Li3AlF6 (lithium hexafluoroaluminate) [No. 33] | r2SCAN meta-GGA | P_s 0.0 μC/cm2 | barrier height for polarisation switching, upper bound 10.5 meV/atom | upper bound on the polar well depth 10.5 meV/atom | total-energy difference E(nonpolar reference) − E(polar) 10.5 meV/atom
NaInSi2O6 pyroxene | r2SCAN meta-GGA | rms vibrational amplitude of sodium along a single axis at T = 0 K 0.070 Å | rms vibrational amplitude of indium along a single axis at T = 0 K 0.033 Å | rms vibrational amplitude of silicon along a single axis at T = 0 K 0.040 Å | rms vibrational amplitude of oxygen along a single axis at T = 0 K 0.056 Å